## Si0.5Ge0.5/amorphous Ti0.50(Si,Ge)0.50 interface (sample 9) with P in place of Si at site 1 of layer 3 (neighboring atoms: 2 Ge and 2 Si)
DFT-r2SCAN results
ΔV on dopant incorporation: 6.60 Å^3
residual ΔE after dopant removal: 0.0028 eV
magnitude of the volume change remaining once the dopant is removed: 0.35 Å^3

## Al for Ge in the film (site 4, with 2 Ti, 3 Ge and 1 Si as neighbours) at a contact of amorphous Ti0.33(Si,Ge)0.67 on Si0.5Ge0.5, sample 4
DFT-r2SCAN results
ΔV on dopant incorporation: -0.355 Å^3
residual ΔE after dopant removal: 0.0014 eV
magnitude of the volume change remaining once the dopant is removed: 0.030 Å^3

## S for Ge in the film (site 8, with 4 Ti and 2 Ge as neighbours) at a contact of amorphous Ti0.50(Si,Ge)0.50 on Si0.5Ge0.5, wide sample 3
DFT-r2SCAN results
ΔV on dopant incorporation: 1.94 Å^3
residual ΔE after dopant removal: -3e-05 eV
magnitude of the volume change remaining once the dopant is removed: 0.19 Å^3

## S-doped a-Ti0.50Si0.50/Si contact (wide-cell sample 7, dopant on Si site 8 in plane 4, with 4 Si neighbors)
DFT-r2SCAN results
ΔV on dopant incorporation: 1.15 Å^3
residual ΔE after dopant removal: 0.0028 eV
magnitude of the volume change remaining once the dopant is removed: 0.061 Å^3